DFT results

[DD-r2SCANH] Br6RbV in C2/m, no. 12: calculated smallest direct gap = 1.348 eV
[PBEsol+SOC] P3Rb in I4/mcm, no. 140: calculated smallest direct gap = 1.349 eV
[M06-SX] B2NP in I-42d: calculated smallest direct gap = 3.388 eV
[HSE06] As4Ga2SnZn in I-42m, no. 121, keeping the CdGa2SnAs4 lattice: calculated smallest direct gap = 0.592 eV
[B3LYP] γ-InSe, uniaxial strain ∥ [1-100]: +1.5%: calculated smallest direct gap = 1.218 eV [experimental value: unstrained InSe (rhombohedral, R3m): smallest direct gap = 1.35 eV]
[rVV10] S3TeW2 in Pm, no. 6: calculated smallest direct gap = 1.385 eV
[HSE12s] AlCu2S4Tl in I-42m, no. 121: calculated smallest direct gap = 1.210 eV, hole mass (harmonic mean over directions) = 0.468 m_e
[HSE06] AuO2Sc in R-3m, no. 166, +2% equibiaxial strain in (0001): calculated smallest direct gap = 3.099 eV
[SCAN+rVV10] S2Se4Sn2Zr in P3m1, no. 156: calculated smallest direct gap = 1.172 eV
[r2SCAN] CsF6I in R-3, no. 148, +2% equibiaxial strain in (10-10): calculated smallest direct gap = 4.402 eV
[TASK] Hg2MgTe8Zn5 in P3m1, no. 156: calculated smallest direct gap = 1.212 eV
[HSE06] NP3Pt2 in P21, no. 4, uniaxial strain ∥ [010]: -3%: calculated smallest direct gap = 1.330 eV